Simulation summary

When the cleavage of the Sc–N bond by HCl in water for the ScF₂(H₂O)-NHSc(OH)₂(H₂O) cluster model of ScN (3 further explicit waters, etchant at 1 mol/L, its parts already together, a path on which the metal first binds the new group) is calculated with PBE0-D3(BJ)/SMD//B3LYP-D4 (remark: this method missed its lab check; the change with temperature is unreliable; the metal has fewer neighbors than in many solids, so may react far more easily than its film; the metal may hold too few waters; ωB97M-V's barriers on metals are below measured ones; forms with a further bridge, which can be much lower, were left out), the log10 of the Eyring rate constant per bond (s⁻¹) at 80 °C and 1 M preassociated etchant is 5.2.
We ran r²SCAN on Sc at the Σ19 symmetric tilt GB with boundary plane (116) and tilt axis [11̄0] in bcc Mo (1.63 solute atoms per nm²) (remark: this method missed its lab check) and found that its lowest segregation energy E_seg,min with respect to the most stable solute site in bulk Mo (negative if bound) is -1.27 eV.
We ran detailed balance with unit sticking on rev-vdW-DF2 on cyclo[CH2CH2CH2CH2CH2] adsorbed on Pt(111) (remark: this method missed its lab check on binding energies) and found that its base-10 logarithm of the desorption rate constant in s⁻¹ at 200 °C is 9.3, its base-10 logarithm of the desorption rate constant in s⁻¹ at 300 °C is 10.5 and its base-10 logarithm of the desorption rate constant in s⁻¹ at 400 °C is 11.2.
We ran r²SCAN on grain boundary diffusion of Cl along the Σ7 (321)[1̄11] symmetric tilt boundary in fcc Ir (remark: this method missed its lab check) and found that its Em of the Cl–vacancy complex on Ir sites, ∥ [1̄11] is 2.29 eV and its Em of the Cl–vacancy complex on Ir sites, ∥ [14̄5] is 2.50 eV.
We ran r2SCAN+rVV10 on the reaction O-H* + HfCp(NMe2)3 → O-Hf(C5H5)(NMe2)2* + HNMe2 (first ligand exchange) on amorphous HfO₂ surface with 6.7 OH groups per square nanometer (1.19 nm² cell) (remark: one patch of a glass that a learned potential made) and found that its vibrational zero-point energy of the separated products relative to the separated reactants is 0.07 eV.
We ran ωB97M-V/SMD//B3LYP-D4 on splitting of Si(OH)₃–CH₃ (a cluster mimicking low-k organosilica) at the Si–C bond by OH⁻ under aqueous conditions (no further explicit waters, etchant at 1 mol/L, associative path) (remark: this method missed its lab check; B3LYP-D4 and ωB97M-V disagree, so the saddle may be misplaced; with so few waters the barrier may be far off) and found that its maximum Gibbs energy rise from the reactants or any minimum to a later transition state at 25 °C is 111.3 kJ mol⁻¹, its log10 of the per-bond transition state theory rate in s⁻¹ at 25 °C in 1 M etchant is -6.7 and its log_10 of the second-order transition-state theory rate constant per bond in M⁻¹ s⁻¹ (25 °C, dilute limit) is 0.7.
When the elementary step Rh(CH₂CHCH₂)(CO)₂* → Rh(CH₂CHCH)(CO)₂* + H* on O-covered Rh(111) with 7.9 preadsorbed O atoms per nm² (1.01 nm² cell) is calculated with harmonic transition-state theory on optB88-vdW//rev-vdW-DF2 (remark: the same calculation in rev-vdW-DF2 missed its lab check on clean surfaces' barriers; the layer rearranges into a higher form than its reference, and a lower one may exist; the barrier may be too high, as the path starts above the reactants' lowest state; the search may have missed a lower arrangement of the layer; may be too fast, as any rise to the separated fragments isn't counted), the log10 of the rate constant of the forward reaction in s⁻¹ at 200 °C is -3.2, the log10 of the rate constant of the forward reaction in s⁻¹ at 300 °C is -0.3 and the log10 of the rate constant of the forward reaction in s⁻¹ at 400 °C is 1.7.
When a ruthenium interstitial defect in bixbyite scandium sesquioxide (with the pure elements as reservoirs) is calculated with r2SCAN with HSE06 band edges (remark: a lower state may be missing; not checked against measurements), the formation energy for EF in the middle of the band gap is 3.48 eV and the stable charge state q at midgap EF is 2 e.
When the zinc-vacancy pair (Zn_Ga–v_O) in monoclinic indium gallium zinc oxide (space group P2/m) (Ga and Zn ordered in rows, charge 0, spin 1/2, on the O site with 2 Ga and 2 Zn at a mean 1.99 Å, about Cs symmetry, nucleus: In with 6 O at 2.15 to 2.23 Å, 3.56 Å from the atom with the most spin, mean of 2 alike) is calculated with PBEsol on HSE06 geometries (remark: this charge is never the stable one; the isotropic part lacks core polarization), the isotropic part of the ¹¹⁵In hyperfine interaction is 99.7 MHz and the ¹¹⁵In dipolar hyperfine coupling T (A∥ = A_iso + 2T) is 1.13 MHz.
When a Cl atom (in Cl3Hf; bonded to Hf, and to 3 Ta of the surface; one of 2 alike) of the adsorbed product of the step HfCl4 → HfCl3* + Cl* on bare Ta(110) (coverage 0.81 per nm²) is calculated with RPBE ΔSCF on r2SCAN+rVV10 geometries (remark: not checked against measurements; the product may have lower forms), the ΔBE(Cl 2p3/2) vs. Cl bonded to Hf in HfCl₄(g) (adsorbate-free surface work function Φ added) is -1.09 eV.
When Ru substituting for Co at the Σ3 (112)[1-10] symmetric tilt grain boundary in fluorite CoSi2 (one solute atom per 1.04 nm²) is calculated with r²SCAN (remark: not checked against measurements), the energy change on moving the solute from a substitutional site in bulk CoSi₂ to the most stable segregation site is -1.02 eV.
We ran r2SCAN ΔSCF on r2SCAN+rVV10 geometries on a surface Co atom (bonded to 9 Co, and to Cl of the adsorbate; 0.2 Å above the adsorbate-free surface's top heavy atom; one of 3 alike) beside intact adsorbed AlCl3 on bare Co(0001) (coverage 1.19 per nm²) (remark: its lab check passed, but had no case like this; at best metastable, as a reacted form is lower; about the mean of a spin-split line) and found that its Co 2p3/2 binding energy shift relative to the substrate peak is -0.17 eV, its initial-state term of ΔEB(Co 2p3/2) relative to the substrate line is -0.17 eV and its final-state component of the Co 2p3/2 CLS (referenced to the substrate line) is 0.00 eV.
When a surface O atom (bonded to Si, and to Cr of the adsorbate; 0.4 Å below the adsorbate-free surface's top heavy atom) beside the adsorbed product of the step O-H* + CrO2Cl2 → O-CrO2Cl* + HCl on hydroxylated α-cristobalite SiO₂(101) (single silanols, 4.9 OH/nm²) (coverage 0.61 per nm²) is calculated with HSE06 ΔSCF on r2SCAN+rVV10 geometries (remark: its lab check passed, but had no case like this; the product may have lower forms; less sure, as electrons probably drifted into a level that the hole pulls down), the O 1s core-level binding energy (CLBE, from the surface's pre-adsorption vacuum level, aligned to one measured peak) is 538.21 eV and the O 1s binding energy shift relative to the substrate peak is 0.26 eV.
When gaseous Pb2(hmds)2(OiPr)2 (from the crystal with space group P-1, 1 formula unit per primitive cell) is calculated with rev-vdW-DF2, the μ is 0.43 D, the lowest harmonic vibrational frequency is 15 cm^-1, the average Pb–N bond length is 2.260 Å and the average Pb–O bond length is 2.323 Å.
We ran rev-vdW-DF2 on gaseous Ti(C8H14NO2)2(NEt2)2 (C8H14NO2 has SMILES COCCN=C(C)C=C(C)[O-]) (from the crystal with space group P21/c, 4 formula units per primitive cell, hypothetical packing copied from the Zr analogue) and found that its μ is 1.75 D, its average Ti–O bond length is 1.969 Å and its average Ti–N bond length is 2.121 Å.
We ran r2SCAN+rVV10 on a Si atom (bonded to H, and to 2 Si and 2 Ti of the surface) of intact adsorbed SiH3 on bare, unpassivated (001) surface of the C54 polymorph of TiSi₂ (coverage 0.64 per nm²) (remark: the thin slab distorts; the surface is metastable, as it has a lower form) and found that its Si–H bond length is 1.48 Å, its d(Si–Si) to the surface is 2.33 Å, its length of the Si-Ti bond to the substrate is 2.89 Å and its vertical position with respect to the top non-H surface atom prior to adsorption is 1.6 Å.
When the gas-phase dissociative ionization e⁻ + La(SiMe3)Cl2 → LaCl2 + SiMe3⁺ + 2 e⁻ is calculated with CCSD(T)//ωB97X-D3(BJ) (remark: not checked against measurements), the 0 K thermochemical threshold energy is 8.64 eV.
We ran r2SCAN ΔSCF on r2SCAN+rVV10 geometries on a surface Al atom (bonded to 3 N, and to I of the adsorbate; level with the adsorbate-free surface's top heavy atom) beside intact adsorbed SiH2I2 on clean (101̄0) surface of AlN (coverage 1.08 per nm²) (remark: its lab check passed, but had no case like this; at best metastable, as a reacted form is lower) and found that its Al 2p3/2 binding energy shift relative to the substrate peak is 0.43 eV, its initial-state term of ΔEB(Al 2p3/2) relative to the substrate line is 0.46 eV and its final-state component of the Al 2p3/2 CLS (referenced to the substrate line) is -0.03 eV.
When the second intermediate in the aqueous cleavage of the Si-Si bond of Si(OH)3-SiH2PH2 (a cluster model of phosphorus-doped silicon) by HF (3 further explicit waters, etchant at 1 mol/L, associative path; at this point: with the bond broken and a new group on the center) is calculated with ωB97M-V/SMD//B3LYP-D4, the intrinsic atomic orbital partial charge on the central silicon atom is 2.00 e, the leaving-silicon IAO charge is -0.16 e and the Si-F Wiberg bond order (new bond) is 0.62.
When orthorhombic InNi₂Lu₂ (space group Cmmm) (with the a axis shorter than b) is calculated with r²SCAN (remark: not checked against measurements), the ρ₀λ product along a (constant mean free path approximation) is 9.67 ×10⁻¹⁶ Ω m², the ρ₀λ product along b (constant mean free path approximation) is 28.8 ×10⁻¹⁶ Ω m², the ρ₀λ product along c (constant mean free path approximation) is 11.4 ×10⁻¹⁶ Ω m² and the direction-averaged ρ₀λ product (constant mean free path approximation) is 13.3 ×10⁻¹⁶ Ω m².
When the reaction Cu(Me-amd)* → Cu(CH3NC(CH3)NCH2)* + H* on Al-terminated θ-CuAl2(001) precovered with 15.7 Al per nm² (1.46 nm² cell, Me-amd: N,N'-dimethylacetamidinate) is calculated with optB88-vdW//rev-vdW-DF2 (remark: the same calculation in rev-vdW-DF2 missed its lab check on clean surfaces' barriers; the surface itself rearranges; the clean surface was searched harder than the layer; no saddle was found on the path; the clean surface's value is doubtful), the difference in the proposed energy profile's maximum, precovered minus clean surface, with the gas phase as energy zero is 0.51 eV.
We ran transition-state theory on RPBE on a Ta monomer on Al(100) (remark: the same calculation in r2SCAN+rVV10 missed its lab check on barriers; the adatom is metastable, as it's lower once it enters or rearranges the surface; the prefactor is assumed, and may be tenfold off) and found that its per-path rate constant for adatom exchange with a surface atom at 25 °C is 1.4e+11 s⁻¹ and its per-path rate constant for adatom exchange with a surface atom at 100 °C is 3.8e+11 s⁻¹.
We ran ωB97M-V//ωB97X-D3(BJ) on the reactant complex of the gas-phase abstraction Rh(EtCp)(CO)2 + NH2 → Rh(cyclo[C(CHCH3)CHCHCHCH])(CO)2 + NH3 (doublet) (remark: not checked against measurements) and found that its H(298 K) − ΣH(free reactants, 298 K) is -12.8 kJ mol⁻¹.
When H₃PO₄-mediated Si–N bond breaking with H₃O⁺ participation in the Si(OH)₃-NHSiH₃ cluster model of SiN_x in aqueous media (3 further explicit waters, etchant at 1 mol/L, its parts already together, associative path) is calculated with r2SCAN-D4/SMD//B3LYP-D4 (remark: this method missed its lab check; the change with temperature is unreliable; ωB97M-V's Si-N barriers are far below those from measured etch rates), the log10 of the Eyring rate constant per bond (s⁻¹) at 80 °C and 1 M preassociated etchant is 5.7 and the log10 of the Eyring rate constant per bond (s⁻¹) at 160 °C and 1 M preassociated etchant is 4.9.
When a Zn atom (bonded to 4 O; 3.50 Å from the defect) at interstitial H (charge -1; as a hydroxyl; nearest metals Ga at 2.3 Å, Ga at 2.3 Å, Zn at 3.0 Å, Ga at 3.0 Å and Ga at 3.1 Å) in amorphous gallium-zinc oxide (5:1 Ga:Zn) is calculated with LAK on r2SCAN geometries (remark: such values missed their lab check; a learned potential made the glass; the structure isn't a minimum in HSE06; metals trap two of the electrons), the ⁶⁷Zn C_Q is 40.1 MHz.
We ran r²SCAN on argon trapped by the silicon vacancy in orthorhombic titanium monosilicide (space group Pnma) (Ar next to 5 Ti and 2 Si) and found that its Ar Bader charge is -0.33 e and its V_Bader(Ar) is 15.8 Å³.
When an O atom (bonded to 1 In and 2 Ga; 3.85 Å from the defect) at an O vacancy (charge 0; the missing O was bonded to 3 In and 1 Ga; nearest metals Ga at 1.6 Å, In at 2.0 Å, In at 2.3 Å, In at 2.7 Å and Ga at 3.4 Å) in amorphous indium-gallium oxide (3:1 In:Ga) is calculated with HSE06 on r2SCAN geometries (remark: such values missed their lab check; a learned potential made the glass; it may ionize in a larger cell), the ¹⁷O quadrupolar coupling constant C_Q is 4.66 MHz.
We ran r2SCAN with semicore states on an O atom (bonded to 1 In and 3 Zn at 1.90 to 2.16 Å) in amorphous In-Zn oxide (In:Zn = 1:3) (defect-free, quenched sample 7) (remark: such values missed their lab check; a learned potential made the glass) and found that its ¹⁷O quadrupolar coupling constant C_Q is 3.53 MHz.
When the reaction Cu(CO)2* + Br* → Cu vacancy + CuBr(CO)2(g) at a top Cu atom (originally bonded to 3 Br) on CuBr(110) surface (1.78 nm² cell) is calculated with RPBE//r2SCAN+rVV10 (remark: not checked against measurements; a state may be metastable; the whole slab distorted, so it may not be the real surface), the energy to desorb the etch product is 0.42 eV.
We ran PBEsol ΔSCF on r2SCAN+rVV10 geometries on a surface Ga atom (bonded to 3 O, and to N of the adsorbate; level with the adsorbate-free surface's top heavy atom) beside reacted SiH3(NiPr2) (split into C6H16NSi (on Ga and O) and H (on Ga)) on bare β-Ga2O3(010) (coverage 0.73 per nm²) (remark: its lab check passed, but had no case like this; the surface is metastable, as it has a lower form; its calibration, in a metal, may not carry over; other products may be lower) and found that its Ga 2p3/2 core-level binding energy (CLBE, from the surface's pre-adsorption vacuum level, aligned to one measured peak) is 1123.46 eV.
When the etch step (*GeH)(*Si)2Si(OH) + H2O(g) → (*Si)2Si(OH)2 + *GeH2 (H2O breaking the Si-Ge dimer bond) on Si₀.₅Ge₀.₅(100)(2×1) with two H per dimer (one on each atom) (at the Si that starts bonded to O at 1.66, Si at 2.35, Si at 2.36 and Ge at 2.47 Å, whose 2.47 Å bond breaks, 1.22 nm² cell) is calculated with rev-vdW-DF2//r2SCAN+rVV10 (remark: not checked against measurements; one random arrangement of the alloy), the adsorption energy E_ads before reaction (negative = exothermic) is -0.47 eV.
We ran DFT-LDA on an antiparallel GaSe-type AlSe/SnS₂ heterobilayer (AlSe on top) in AbC/BaaB stacking (sites lettered from the bottom, anions in capitals, strained to a common lattice) (remark: not checked against measurements) and found that its Ev vs. top-surface vacuum level is -6.001 eV and its conduction band minimum relative to the top vacuum level is -5.413 eV.